Computed values

With PBEsol at r2SCAN's lattice, we obtain for a defect pair of Cd at the Ga position and Si at the Ga position in cubic GaP (charge state 0, Cs symmetry) a ⟨d(Si–P)⟩ (defect Si, 4 neighbors, 64-site cell, 1 k-point) of 2.284 Å.